{"compound": "Si", "system": "V_Si-C_Si pair, total magnetic moment 1 μB for q = +1 and 0 μB for q = 0", "method": "r²SCAN", "remark": "the spin is unsure; may be a broken-symmetry spin state; the carrier changes its orbital on the way; such barriers missed their lab check, and real ones can be far lower", "nonradiative electron capture barrier in the Marcus approximation, charge state +1 before capture [eV]": 0.59, "classical hole trapping barrier from configuration-coordinate potential energy curves, defect charge 0 before capture [eV]": 0.01, "non-radiative hole-capture barrier by Marcus theory, starting from charge state 0 [eV]": 0.01}
{"compound": "alpha-quartz SiO2", "space_group": "P3_221", "system": "V_Si center, total spin moment of 0 μB in the 0 charge state and 1 μB in the -1 charge state, with a metastable structure in the 0 charge state", "method": "DD-r²SCAN", "remark": "may be a broken-symmetry spin state; one charge is never the lowest (negative U); other motions may carry the capture; one vibration describes it poorly; the carrier changes its orbital on the way; such barriers missed their lab check, and real ones can be far lower", "nonradiative electron capture barrier in the Marcus approximation, charge state 0 before capture [eV]": 1.31}
{"compound": "monoclinic HfO2", "space_group": "P2_1/c", "system": "Te_O center, O site surrounded by 4 Hf atoms averaging 2.20 Å away, m_tot(q = +6) = 0 μB, m_tot(q = +5) = 1 μB", "method": "HSE", "remark": "it has rearranged away from the named sites; one charge is never the lowest (negative U); an unsure charge correction; one vibration describes it poorly; such barriers missed their lab check, and real ones can be far lower", "nonradiative electron capture barrier in the Marcus approximation, charge state +6 before capture [eV]": 0.83}
{"compound": "α-Al2O3", "system": "Hf_Al center, total magnetic moment 1 μB for q = 0 and 0 μB for q = -1", "method": "HSE", "remark": "one vibration describes it poorly; from an extrapolated curve; such barriers missed their lab check, and real ones can be far lower", "nonradiative electron capture barrier in the Marcus approximation, charge state 0 before capture [eV]": 0.27}
{"compound": "4H-SiC", "system": "Mg_Si center, at the k site of Si, total magnetic moment 2 μ_B for q = 0 and 1 μ_B for q = -1", "method": "HSE", "remark": "the carrier changes its orbital on the way; such barriers missed their lab check, and real ones can be far lower", "non-radiative hole-capture barrier by Marcus theory, starting from charge state -1 [eV]": 0.12}
{"compound": "GaN", "system": "Cu_Ga center, total magnetic moment 2 μB for q = 0 and 1 μB for q = -1", "method": "r²SCAN", "remark": "the carrier changes its orbital on the way; such barriers missed their lab check, and real ones can be far lower", "nonradiative electron capture barrier in the Marcus approximation, charge state 0 before capture [eV]": 0.80, "non-radiative hole-capture barrier by Marcus theory, starting from charge state -1 [eV]": 0.23}
{"compound": "β-Ga2O3", "space_group": "C2/m", "system": "W on Ga's site, on the Ga site with 6 O neighbours at a mean 2.00 Å, net spin 0 μB at charge +3 and 1 μB at charge +2", "method": "DD-r²SCAN", "remark": "such barriers missed their lab check, and real ones can be far lower", "nonradiative electron capture barrier in the Marcus approximation, charge state +3 before capture [eV]": 0.72}
{"compound": "AlN", "system": "Hg_Al center, total magnetic moment 1 μB for q = 0 and 0 μB for q = -1", "method": "DD-r²SCAN", "remark": "such barriers missed their lab check, and real ones can be far lower", "non-radiative hole-capture barrier by Marcus theory, starting from charge state -1 [eV]": 0.46}